DFT results

PBE0-D3(BJ)//ωB97X-D3(BJ) predicts that the gas-phase dissociative ionization e⁻ + Ti(NH2)4 → Ti(NH2)3 + NH2⁺ + 2 e⁻ (remark: not checked against measurements) has a 0 K thermochemical limit for the reaction of 14.61 eV.